Calculated properties

NiMoGe (Imma) was studied in PET-OMat-S (machine-learned potential), where its average volume per atom equals 13.3 Å3/atom.
Within r²SCAN, InPS₂Se₂ (P1) is found to have an average volume per atom of 26.9 Å3/atom.
Rb₂TeBr₄I₂ (I4/m) was studied in GGA-PBEsol, where its average volume per atom equals 37.1 Å3/atom.
Mg3N2 (P63/mmc) (+2% biaxial strain in the (0001) plane) was studied in GGA-PBEsol, where its average volume per atom equals 13.0 Å3/atom.